DFT results

We ran DFT-HSE06 on V_O defect in the interface region of a-Al2O3 on a-SiO2 (4.7 Å from interface 1 in a-SiO2, coordinated by 2 Si) (remark: one site in one model; a metastable level; a lower state of another sort isn't counted; this method missed its lab check) and found that its transition level above valence band of amorphous Al2O3 (+2/+1) is 3.60 eV, its transition level below conduction band of amorphous Al2O3 (+2/+1) is 1.84 eV, its transition level above valence band of amorphous SiO2 (+2/+1) is 4.11 eV, its transition level below conduction band of amorphous SiO2 (+2/+1) is 3.36 eV, its transition level above valence band of amorphous Al2O3 (+1/0) is 0.75 eV and its transition level below conduction band of amorphous Al2O3 (+1/0) is 4.69 eV.